diffusion of the pair of substitutional Si and a vacancy on Ni sites along the Σ3 (112)[1-10] symmetric tilt grain boundary in CsCl-type NiAl; PBEsol (remark: not checked against measurements; the defect's lowest form includes an antisite, and might come apart); E_seg relative to the same defect in bulk NiAl (negative = bound) -0.71 eV
diffusion of the interstitial O along the coincidence interface of NiAl(110) with Ta-terminated WC-type TaN(0001), matched at 13:20 surface cells, rotated by 16.1°, TaN strained by 1.5% and -0.6%; PBEsol (remark: the same calculation in r2SCAN missed its lab check; an idealized interface); E_seg relative to the same defect in bulk NiAl (negative = bound) -2.48 eV